We ran r²SCAN on the (0001) surface plane of Rh5Pt2 (R-3m, #166) and found that its surface energy γ is 1.32 J/m2.
We ran r²SCAN on NiPd2Si3 (Pnma) and found that its ρ is 7.12 g/cm^3, its energy relative to the most stable decomposition products is 36 meV per atom and its D(E_F) is 0.26 per eV per atom.
We ran G₀W₀@r2SCAN (with r2SCAN's spin-orbit coupling added) on SeO2 (Ama2, #40) and found that its calculated lowest direct G₀W₀ quasiparticle gap including SOC is 5.96 eV and its calculated energy of the minimum direct gap above E_g in G₀W₀ with SO coupling is 0.32 eV.
When the (131) surface plane of PdPtCdSn (Cmcm, #63) is calculated with GGA-PBEsol, the workfunction is 4.63 eV.